First-principles data

Q: What does rVV10 give for MgSnO$_{2}$ (P4mm, no. 99)?
A: The E$_{form}$ is -1.91 eV/atom.

Q: What does GLLB-SC give for ordered Mg$_{0.25}$Cd$_{0.5}$Hg$_{0.25}$S (P3m1, no. 156)?
A: The calculated bandgap energy is 1.86 eV.